{"compound": "Sc substituting for Ga paired with O substituting for N at the 180° domain wall on (101̄0) in wurtzite GaN", "system": "IDB* (zigzag) domain wall, total defect charge q = +1, defect at x, y, z = (0.333, 0.667, 0) and (-0.333, 0.333, 0) in the non-polar parent phase cell, one per 99 Å² of wall area, no bowing or kinks during wall motion", "method": "r²SCAN on r²SCAN+rVV10 geometries", "remark": "not checked against measurements; the path didn't fully converge; uncorrected for its images' field, which can attract the wall", "overall energy barrier for the domain wall to pass the defect, easier direction [eV]": 3.693, "overall migration barrier of the domain wall past the defect in the harder direction [eV]": 3.710}
{"compound": "yttrium-doped Hf₀.₅Zr₀.₅O₂ in the polar Pca2_1 phase, Y on 6.25% of cation sites with compensating V_O on 1.56% of O sites", "system": "ε_biax = 0%, (111) film, one Hf₁₅Zr₁₅Y₂O₆₃ SQS, monodomain, axes: 1 long, 3 along P (P = 0 in fluorite)", "method": "r²SCAN", "remark": "not checked against measurements", "effective thin-film piezoelectric coefficient d33,f (substrate-clamped, along the surface normal) [pm/V]": -2.07}
{"compound": "β-Si3N4", "space_group": "P63/m", "system": "vacancy of N next to a vacancy of Si, charge 0, spin 1/2, on the N site with 3 Si at a mean 1.73 Å, about Cs symmetry, nucleus: Si with 4 N at 1.71 to 1.75 Å, 1.71 Å from the atom with the most spin, mean of 2 alike", "method": "DD-PBE0 on HSE06 geometries", "remark": "the isotropic part lacks core polarization", "Fermi-contact hyperfine coupling a for silicon-29 [MHz]": 29.1, "anisotropic part b of the silicon-29 hyperfine interaction (where A∥ = a + 2b) [MHz]": -1.57}
{"compound": "gaseous BCl2", "system": "name: boron dichloride", "method": "ωB97M-V without VV10//ωB97X-D3(BJ)", "remark": "not checked against measurements", "isotropic static electronic polarizability [Å3]": 6.74}
{"compound": "reactant complex of the gas-phase protolysis WH2Cp2 + HI → WH2CpI + CpH", "system": "singlet state", "method": "PBE0-D3(BJ)//ωB97X-D3(BJ)", "remark": "not checked against measurements", "H_rel (298 K, separated reactants as zero) [kJ/mol]": -39.3}
{"compound": "Al(CH3CH(CH2)CH3)2(acac) adsorbed on Al-terminated θ-CuAl2(001)", "system": "acac: acetylacetonate", "method": "rev-vdW-DF2", "ΔE_ZPE upon adsorption [eV]": -0.02, "total net Bader charge summed over the adsorbate atoms [e]": -1.75, "adsorbate-induced work function change, one adsorbate per 1.83 nm² [eV]": -0.21, "harmonic ν_max of the adsorbate [cm-1]": 3056}
{"compound": "reaction Ta(Cp)* + H* → Ta* + CpH* on Si-terminated TaSi2(10-12)", "method": "RPBE//rev-vdW-DF2", "remark": "the saddle is only one stage's, and another may be higher; DFT didn't follow the whole path", "Ea relative to separately adsorbed reactants [eV]": 4.03}
{"compound": "4H-carborundum", "system": "migration of the P interstitial, path: the lowest for long-range travel within one plane, charge -1", "method": "r²SCAN", "remark": "not checked against measurements", "migration barrier [eV]": 1.27}
{"compound": "H interstitial close to the Si(111)/SiO₂ interface", "system": "depth of 2.0 Å in amorphous SiO₂ from interface 2, 1 O neighbor(s) in charge state +1, 1 H neighbor(s) in charge state -1", "method": "HISS", "remark": "one site in one model; the defect moves or rebonds away from this site; the same calculation in HSE06 missed its lab check", "disproportionation energy U_eff for 2 D^q → D^(q+1) + D^(q−1), q = 0 [eV]": 0.30}
{"compound": "corundum-type gallium sesquioxide", "system": "Y incorporated on the Ga sublattice", "method": "r²SCAN with HSE06 band edges + a polaron self-interaction correction", "remark": "less sure for a partly filled d or f shell; the host's gap may be too narrow", "(0/+1) donor level above the valence band [eV]": 0.83, "donor ionization energy (0/+1) [eV]": 3.81}
{"compound": "anatase TiO₂(001) with a terminal hydroxyl coverage of 4.7 OH/nm²", "system": "reaction O-Ti(OiPr)3* + O3 → O-Ti(OiPr)2(OCMe2-OOOH)* (oxidant's insertion; following O-H* + Ti(OiPr)4 → O-Ti(OiPr)3* + iPrOH; the grafted Ti is bonded to one O and one OH of the surface), 1.28 nm² simulation cell", "method": "transition-state theory on rev-vdW-DF2//r²SCAN+rVV10", "remark": "not checked against measurements; one determinant describes ozone poorly", "log10 of the reaction rate per free site in s⁻¹ from the gas at 1 Torr and 200 °C": 4.8, "log10 of the reaction rate per free site in s⁻¹ from the gas at 1 Torr and 300 °C": 4.4, "log10 of the reaction rate per free site in s⁻¹ from the gas at 1 Torr and 400 °C": 4.1}
{"compound": "dehydrated a-SiO₂ (strained, exposed Si sites, 1.4 free OH nm⁻²)", "system": "C atom (bonded to 2 H, C and Si) of intact adsorbed Si(nPr)(OMe)3, adsorbate coverage of 0.69 per nm²", "method": "r²SCAN ΔSCF on r²SCAN+rVV10 geometries", "remark": "not checked against measurements; one small patch, and a learned potential made the glass; the surface is metastable, as it has a lower form", "core-level C 1s binding-energy shift (relative to C bonded to 2 H, C and Si in gaseous Si(nPr)(OMe)3) [eV]": 0.92, "initial-state part of the C 1s shift (relative to C bonded to 2 H, C and Si in gaseous Si(nPr)(OMe)3) [eV]": 1.58, "final-state (screening) part of the C 1s shift (relative to C bonded to 2 H, C and Si in gaseous Si(nPr)(OMe)3) [eV]": -0.66}
{"compound": "N dopant at the O site of amorphous In-Ga-O with cation ratio In:Ga = 1:2", "system": "O site coordinated by two Ga (1.85, 2.21 Å) and two In (2.12, 2.19 Å) in the pristine host", "method": "r²SCAN", "remark": "a learned potential made the glass; not checked against measurements, and a related check on crystals missed; the RPA puts such levels lower in energy; one site in one model", "(−1/+1) transition level below the conduction band [eV]": 1.20}
{"compound": "Cl-decorated Σ9 (114)[11̄0] symmetric tilt grain boundary in fcc Cu", "system": "solute coverage 0.92 atoms/nm²", "method": "r²SCAN", "remark": "this method missed its lab check; a lower structure may exist", "min. E_seg, E(most stable segregation site) − E(most stable site in bulk Cu) [eV]": -0.56}
{"compound": "Ge wet-etch step modeled by Ge-Ge cleavage of the GeF₃-GeH₃ cluster with F⁻(aq)", "system": "explicit solvation by 3 further H2O, 1 mol dm⁻³ etchant, by an associative mechanism", "method": "ωB97M-V/C-PCM//B3LYP-D4", "remark": "this method missed its lab check; ωB97M-V's barriers for Ge and SiGe are far above those from measured etch rates", "largest free energy barrier at 25 °C measured from the reactants or any preceding minimum [kJ/mol]": 141.2, "log10 of the Eyring rate constant per bond (s⁻¹) at 25 °C and 1 M etchant": -11.9}
{"compound": "amorphous HfO₂ film on amorphous InGaZnO₄", "system": "Zn atom (bonded to 4 O at 1.88 to 2.16 Å; 6.1 Å into the amorphous InGaZnO4 from the interface) in a stack", "method": "r²SCAN ΔSCF on HSE06 geometries", "remark": "atoms' shifts narrowly missed their lab check; one small model of the interface", "EB − ⟨EB⟩ for Zn 2p (average taken inside the amorphous InGaZnO₄) [eV]": 0.35}